Calculated properties

Q: What does DFT-PBEsol give for a CoIr(11-20) slab (No. 187) (7.9 Å film)?
A: The average DOS within approximately ±0.2 eV of the Fermi level is 1.647 states/eV per atom, the spin polarization P close to the Fermi level is -21.27 % and the maximum site-projected spin moment is 1.777 Bohr magnetons.

Q: What does DFT (LDA) give for the (100) surface of TiMo2Ga2 (P4/mbm) (13.3 Å film)?
A: The average DOS within approximately ±0.2 eV of the Fermi level is 0.734 states/eV per atom.

Q: What does BEEF-vdW give for a MgSc2Zn(110) slab (No. 225) (7.3 Å film)?
A: The average DOS within approximately ±0.2 eV of the Fermi level is 1.386 states/eV per atom.

Task: estimate the DFT-PBEsol result for a NiY2Zn(110) slab (No. 123) (7.2 Å film).
Answer: average DOS within approximately ±0.2 eV of the Fermi level 0.825 states/eV per atom

Task: estimate the HSEsol+SOC result for the (001) surface of PdAu2Al6 (Immm) (19.0 Å film).
Answer: average DOS within approximately ±0.2 eV of the Fermi level 0.347 states/eV per atom

Task: estimate the OFR2 result for an atomically thin sheet of niobium(IV) telluride (NbTe2) (No. 194) (3 layers).
Answer: average DOS within approximately ±0.2 eV of the Fermi level 0.710 states/eV per atom

Task: estimate the BEEF-vdW result for CoCuSn6 (No. 148).
Answer: average DOS within approximately ±0.2 eV of the Fermi level 0.565 states/eV per atom

Q: What does WC give for a FeO2Pt(11-20) slab (No. 166) (4.2 Å film)?
A: The average DOS within approximately ±0.2 eV of the Fermi level is 0.689 states/eV per atom, the spin polarization P close to the Fermi level is 2.70 % and the maximum site-projected spin moment is 3.414 Bohr magnetons.

Q: What does MVS give for an Al2NiRu2(110) slab (No. 107) (4.2 Å film)?
A: The average DOS within approximately ±0.2 eV of the Fermi level is 0.928 states/eV per atom.

Task: estimate the hybrid DFT (HSE06) result for an In3Pt2Sr(110) slab (No. 63) (13.5 Å film).
Answer: average DOS within approximately ±0.2 eV of the Fermi level 0.413 states/eV per atom

Task: estimate the r2SCAN+D3(BJ)-ATM+SOC result for an As2IrLaRh(100) slab (No. 129) (4.3 Å film).
Answer: average DOS within approximately ±0.2 eV of the Fermi level 0.435 states/eV per atom

Q: What does DFT-PBEsol give for an AlCu3Ni4(100) slab (No. 139) (3.6 Å film)?
A: The average DOS within approximately ±0.2 eV of the Fermi level is 1.082 states/eV per atom.